DFT results

We ran DFT (r2SCAN) on V2Ni8Pd (space group P-1) and found that its number of electrons in occupied 3d states per V atom is 3.9, its V 3d-band center vs. E<sub>F</sub> (occupied states) is -2.55 eV, its number of electrons in occupied 3d states per Ni atom is 8.8, its Ni 3d-band center vs. E<sub>F</sub> (occupied states) is -2.06 eV, its number of electrons in occupied 4d states per Pd atom is 9.3 and its Pd 4d-band center vs. E<sub>F</sub> (occupied states) is -3.92 eV.